Simulation summary

formula & space group & case & method & remark & result \\
\hline
a-InGaZnO$_{4}$ model prepared by cooling at 3 K/ps & - & H atom (neighbours In at 1.77 Å (which has 5 O); nearest O at 2.44 and 2.62 Å) at an O vacancy holding one H (charge 0; as H on metal; the missing O was bonded to 1 In, 1 Ga and 2 Zn; nearest metals Ga at 1.8 Å, Zn at 2.1 Å, In at 2.4 Å, Zn at 2.5 Å and Ga at 3.5 Å) & LAK on r2SCAN geometries & not checked against measurements; a learned potential made the glass; it may ionize in a larger cell; this form is never the stable one in HSE06 & Fermi contact term of the ¹H hyperfine interaction 69.7 MHz; ¹H HFCC (smallest-magnitude principal component) 66.3 MHz; principal value of A(¹H) with the second-largest magnitude 66.8 MHz; ¹H HFCC (largest-magnitude principal component) 75.8 MHz \\
wurtzite Al0.67Sc0.33N with Y on 8.33% of the cation sites & - & (0001) film at +2% biaxial strain, one quasi-random Al28Sc16Y4N48 cell & r2SCAN+rVV10 & this method missed its lab check & high-frequency relative permittivity ε$_{∞}$ perpendicular to c 5.25; ε$_{zz}$^∞ (z ∥ c) 5.50 \\
amorphous HfO2 with 6.7 OH per nm² & - & reaction O-H* + Ru(EtCp)2 → O-Ru(EtCp)* + EtCpH (Ru(EtCp)2 = bis(ethylcyclopentadienyl)ruthenium) at a full inhibitor layer of ethanol (bound by EtOH + OH* → C2H5O* + H2O; 5.9 per nm²), 1.19 nm² cell, gas at 10 Pa & transition-state theory on rev-vdW-DF2//r2SCAN+rVV10 & not checked against measurements; from a constrained structure, not a true saddle; one patch of a glass that a learned potential made; with estimated vibrations & log10 of the surface reaction rate constant relative to the adsorbed state, k in s⁻¹, T = 250 °C -53.9 \\
HCHO* → HCO* + H* on Ni/Si-terminated NiSi(111) & - & - & harmonic transition-state theory on rev-vdW-DF2 & this method missed its lab check on barriers & base-10 logarithm of the forward reaction rate constant in s⁻¹ at 200 °C 4.5; base-10 logarithm of the forward reaction rate constant in s⁻¹ at 300 °C 6.0; base-10 logarithm of the forward reaction rate constant in s⁻¹ at 400 °C 7.0; base-10 logarithm of the per-site reverse rate constant in s⁻¹ at 300 °C and unit coverages 4.6; log10 of the reactive sticking coefficient at 300 °C 0.0 \\
β-Ga2O3 & C2/m & N on O's site next to interstitial H, charge +1, spin 1/2, on the O site with 3 Ga at a mean 1.87 Å, about C1 symmetry & DFT-HSE06 & this charge is never the stable one & net spin magnetization summed over all Ga sites -0.01 electrons; net spin magnetization summed over all H sites 0.00 electrons; net spin magnetization summed over all N sites 0.89 electrons; net spin magnetization summed over all O sites 0.13 electrons \\
2H-tungsten diselenide & - & Li$_{W}$ center & DD-RSH-CAM & a lower state may be missing & (0/1−) CTL above the VBM 0.50 eV; (0/1−) CTL below the CBM 1.01 eV; (1−/2−) CTL above the VBM 0.95 eV; (1−/2−) CTL below the CBM 0.56 eV \\
gallium phosphide & F$\bar{4}$3m & substitutional B on the Ga site at the (111) intrinsic stacking fault, charge 0 & r2SCAN (VASP) & - & Bader charge of B at the site nearest the fault plane 0.5 e; d$_{min}$(B–P) at the site closest to the fault plane 2.069 Å; distance of the B atom from its nominal position when occupying the site nearest the fault plane 0.01 Å; net atomic charge of B from Bader analysis, far from the fault 0.5 e; minimum B–P distance far from the fault plane 2.068 Å; B off-site displacement (far from the fault plane) 0.00 Å \\
balanced reaction RhF$_{6}$(g) + 3 HCOOH(g) ⟶ Rh(s) + 6 HF(g) + 3 CO$_{2}$(g) & - & - & ωB97M(2) with measured sublimation enthalpies & the same calculation in ωB97M-V missed its lab check & reaction enthalpy ΔH at T = 298 K -10.19 eV \\
OCH$_{3}$-terminated α-cristobalite SiO$_{2}$(101) (4.9 OCH$_{3}$/nm²) & - & butanethiol adsorbed, 1.63 nm² cell & HSE06-D3(BJ)//r2SCAN+rVV10 & not checked against measurements & adsorption energy for molecular (undissociated) adsorption, negative if favorable -0.51 eV \\
polar orthorhombic (Pca21) ZrO2 with Gd on 6.25% of the cation sites and compensating vacancies on 1.56% of the O sites & - & (111) film at -1% biaxial strain, one quasi-random Zr30Gd2O63 cell, uniform polarization reversal through the tetragonal structure & r2SCAN+rVV10 & this method missed its lab check; real films switch at far lower fields & intrinsic coercive field for forward switching, from the steepest slope of the energy path 7.9 MV/cm; ideal coercive field from the steepest point of the switching energy profile, backward 4.9 MV/cm \\
reaction MeCpH* → (MeCp)* + H* on Ir(211) & - & MeCpH: 1-methylcyclopentadiene & harmonic transition-state theory on optB88-vdW//rev-vdW-DF2 & the same calculation in rev-vdW-DF2 missed its lab check on barriers & base-10 logarithm of the forward reaction rate constant in s⁻¹ at 200 °C 5.5; base-10 logarithm of the forward reaction rate constant in s⁻¹ at 300 °C 6.8; base-10 logarithm of the forward reaction rate constant in s⁻¹ at 400 °C 7.7; base-10 logarithm of the per-site reverse rate constant in s⁻¹ at 300 °C and unit coverages 3.8; log10 of the reactive sticking coefficient at 300 °C 0.0 \\
Ge & Fd-3m & in tension along [221], other stresses relaxed & DFT-PBEsol & not checked against measurements & engineering strain corresponding to the ideal tensile strength 17.5 % \\
the aqueous equilibrium [Ni(H2O)6]²⁺ + CHO2⁻ ⇌ [Ni(CHO2)(H2O)5]⁺ + H2O & - & ligand, in any protonation state: formate & ωB97M-V/C-PCM//B3LYP-D4 with no outer waters & the same calculation in ωB97M-V/SMD missed its lab check & log10 of the complex formation constant at 25 °C 11.8 \\
zincblende SiGe & F$\bar{4}$3m & W$_{i}$ center, an ordered alloy, net spin 1 μB at charge +1 and 0 μB at charge 0 & HISS & - & mass-weighted displacement ΔQ between charge states +1 and 0 1.65 amu^½ Å; ΔR$_{max}$ between charge states +1 and 0 0.09 Å \\
the gas-phase reaction AlH2(NH2) → AlH + NH3 & - & - & transition-state theory on CCSD(T)//PBE0-D3(BJ) & not checked against measurements & log10 k∞ (s⁻¹) at 200 °C -19.1; log10 k∞ (s⁻¹) at 300 °C -13.4; log10 k∞ (s⁻¹) at 400 °C -9.3 \\
CuCl$_{2}$(001) & - & ligand transfer Cl* + Zn(C2H5)2 → C2H5* + ZnCl(C2H5), which hands C2H5 to a top Cu atom (originally bonded to 4 Cl), 1.67 nm² cell & HSE06-D3(BJ)//r2SCAN+rVV10 & r2SCAN+rVV10 missed its lab check on barriers; a barrierless path may exist; a higher saddle may lie on the way; a lower magnetic state may exist; a spin crossing wasn't calculated & TS energy relative to separated reactants 0.40 eV \\